| Crystal | Case | Functional | Remark | Closest H-Mo separation at the solute atom [Å] | Closest H-Si separation at the solute atom [Å] | q_Bader of the H solute [e] | Hydrogen solute atomic volume from Voronoi analysis [Å³] |
|---|---|---|---|---|---|---|---|
| H in an interstitial site at the coincidence boundary between MoSi2(110) (tetragonal) and SiC(111) (3C polytype, Si-terminated) | lowest-energy site, one solute atom per 0.71 nm², 4:9 surface unit cell match, twist angle 0.1°, SiC strain -2% and -2.3% | r2SCAN | an idealized interface, with no sites tried inside the SiC | 1.72 | 1.90 | -0.46 | 9.0 |